Calculated properties

the reaction Ru(acac)3* → Ru(acac)2* + acac* on Al-terminated RuAl(100) precovered with 4.3 C2H5 per nm², 1.61 nm² cell, acac: acetylacetonate / harmonic transition-state theory on optB88-vdW//rev-vdW-DF2 (remark: the same calculation in rev-vdW-DF2 missed its lab check on clean surfaces' barriers; a lower path may have been missed; only an estimate, as no saddle converged; may be too fast, as any rise to the separated fragments isn't counted) / log10 of the forward rate constant in s⁻¹ (200 °C) -7.1 / log10 of the forward rate constant in s⁻¹ (300 °C) -3.6 / log10 of the forward rate constant in s⁻¹ (400 °C) -1.1 / log10 of the reaction probability per collision from the gas (300 °C, if the layer doesn't block it) -16.5
clean β-Mo₂N(001) slab, ordered monolayer of the thiol C18H38S (R-SH → RS* + ½ H2, R = octadecyl), molecular coverage 3.69 nm⁻², 2 per periodic cell / rev-vdW-DF2 (remark: this kind of calculation missed its lab check; r2SCAN+rVV10's magnetism here may be an artefact; such tilts were far too large) / mean tilt of the tails from the surface normal 52 degrees
tetragonal (P42/nmc) HfO2 with Lu on 6.25% of the cation sites and compensating vacancies on 1.56% of the O sites, clamped to the polar phase's (001) plane at -2% biaxial strain, in its own lowest orientation, one quasi-random Hf30Lu2O63 cell / r²SCAN+rVV10 / volume per cation site 32.28 Å³ / mean in-plane stress (positive if tensile) -7.8 GPa
6-coordinate surface site on α-AlF₃(011̄2), reaction Al* + 3 F* + DME(g) → Al vacancy + AlF3(DME)(g) (DME = 1,2-dimethoxyethane) at a top Al atom (originally bonded to 6 F), periodic surface cell, 1.92 nm² in area / RPBE//r²SCAN+rVV10 (remark: not checked against measurements) / overall reaction energy per atom removed 2.42 eV
hydrogenated a-C containing 36 atom % H (C₉₆H₅₄ supercell), reaction C=C + HBr → C(Br)-CH of one molecule with one C=C bond, at one 1.37 Å bond picked for a low product, with the attacked C bonded to 1 H and 2 C, and the double bond's other C to 3 C at angles of 108° and 127° to the bond, at the transition state / r²SCAN+rVV10 (remark: the glass is a bond-switching model; the highest of 2 saddles) / Bader charge of the attacked C 0.02 e / Bader charge of the double bond's other C -0.16 e / Bader charge of the molecule's Br -0.52 e / Bader charge of the transferred H 0.20 e
tetragonal rutile SnO₂, vanadium dopant on a Sn site, charge 0, spin 1/2, about D2h symmetry, nucleus: O with 1 V at 1.95 Å and 2 Sn at 2.10 Å, 1.95 Å from the atom with the most spin, mean of 2 alike / PBEsol on HSE06 geometries / isotropic ¹⁷O hyperfine coupling a -0.74 MHz / axial ¹⁷O hyperfine coupling b (A∥ = a + 2b) 1.47 MHz / quadrupole coupling eQVzz/h of ¹⁷O 4.78 MHz / net spin on the atom (in its Voronoi cell) -0.015 electrons
hydroxylated wurtzite ZnO(0001) surface with 5.6 OH per nm² in bridge sites, Cl atom (bonded to Si; accepting an H bond from O) of intact adsorbed SiHCl3, surface concentration Γ = 0.92 nm⁻² / r²SCAN on r²SCAN+rVV10 geometries (remark: the slab has an unscreened polarization field; at best metastable, as a reacted form is lower; a bond of the surface opens) / Bader charge of Cl (ground state) -0.74 e / Bader charge of Cl (with the core hole, counting its charge) 0.01 e / adsorbate's gain of Bader electrons with the core hole (which overstates the charge transfer) 0.16
an O vacancy holding one H in amorphous In-Ge oxide (In:Ge = 5:1), mean over sites, Fermi level at the conduction band minimum, against ½O2 and ½H2 / DD-PBE0 (remark: a learned potential made the glass; not checked against measurements; some of its traps are shallow in r2SCAN, and may ionise in a larger cell) / formation energy (charge -1) 4.17 eV
gaseous CHFBr, name: bromofluoromethyl radical / G0W0@ωB97X-D3(BJ)//ωB97X-D3(BJ) (remark: not checked against measurements) / binding energy of occupied level 7 (counted from the highest, with levels of like energy grouped) 17.3 eV / binding energy of occupied level 8 (counted from the highest, with levels of like energy grouped) 17.6 eV / binding energy of occupied level 9 (counted from the highest, with levels of like energy grouped) 18.6 eV / binding energy of occupied level 10 (counted from the highest, with levels of like energy grouped) 21.8 eV / binding energy of occupied level 11 (counted from the highest, with levels of like energy grouped) 22.4 eV / binding energy of occupied level 12 (counted from the highest, with levels of like energy grouped) 26.1 eV
a-La₂Si₂O₇, one Ar atom, energetically preferred site in one glass model, centered 2.89 Å from the nearest atom of the unperturbed network, closest approach Ar–O at 2.99 Å / r²SCAN+rVV10 (remark: not checked against measurements; a learned potential made the glass) / solution energy (from the free gas, negative if bound) -0.15 eV / zero-point correction to the solution energy 0.02 eV
hydroxyl-covered β-Ga₂O₃(010) slab with 5.8 terminal and 5.8 bridging OH per nm² of surface, C atom (in C6H6N; bonded to H and 2 C; one of 5 alike) of the adsorbed product of the step OH* + aniline → NHPh* + H2O, surface concentration Γ = 0.73 nm⁻² / HSE06 ΔSCF on r²SCAN+rVV10 geometries (remark: not checked against measurements; the product may have lower forms) / core-level C 1s binding-energy shift (relative to C bonded to H and 2 C in gaseous aniline, C-C 1.39 to 1.40 Å) -1.14 eV
V_S–2H complex near the a-SiO₂/monolayer MoS₂ interface, distance to interface 1 = 1.5 Å, in 1L-MoS₂ / HSE06+D3(BJ) (remark: one site in one model) / net spin moment (charge state +1) 1 μB / largest Hirshfeld spin of one atom, on Mo (charge state +1) 0.74 μB
an extra Sb atom in amorphous sp²-bonded BN, charge 0, mean over cells' lowest sites / DD-PBE0 on r²SCAN geometries (remark: not checked against measurements; the glass is a bond-switching model; the guest binds to a flaw of the glass in some cells; the glass settled further in some cells) / solution energy (against a free Sb atom) -1.52 eV
Cl-covered monoclinic HfO₂(1̄11), 9.2 Cl atoms/nm², ligand transfer Cl* + Ga(CH3)3 → CH3* + GaCl(CH3)2, which hands CH3 to a top Hf atom (originally bonded to 4 O and 3 Cl), periodic surface cell, 1.31 nm² in area / r²SCAN+rVV10 (remark: not checked against measurements; includes the strain of a crowded layer) / adsorption energy before reaction (negative if bound) -0.50 eV
reactant complex of the gas-phase protolysis MoHCp2I + HI → MoCp2I2 + H2, multiplicity = 1 / ωB97X-D3(BJ) / Mo-H distance (bond that the reaction breaks) 1.67 Å / Mo-H Mayer bond order (bond that the reaction breaks) 0.79 / H-I distance (bond that the reaction breaks) 1.63 Å / H-I Mayer bond order (bond that the reaction breaks) 0.89 / Mo-I distance (bond that the reaction forms) 4.41 Å / Mo-I Mayer bond order (bond that the reaction forms) 0.04
Ir [Fm-3m], cleavage through a sheet of interstitial F in the (111) plane, 3.91 F per nm² or 1 per 4 primitive cells of the plane, neutral cell, cut between atomic planes 2.22 Å apart / r2SCAN (remark: r2SCAN probably overstates the clean faces' magnetism) / rigid separation energy (at a rigid opening of 0.25 Å) 0.181 J/m² / rigid separation energy (at a rigid opening of 0.45 Å) 0.468 J/m² / rigid separation energy (at a rigid opening of 0.49 Å) 0.530 J/m² / rigid separation energy (at a rigid opening of 0.65 Å) 0.774 J/m² / rigid separation energy (at a rigid opening of 0.9 Å) 1.109 J/m² / rigid separation energy (at a rigid opening of 2.2 Å) 1.887 J/m²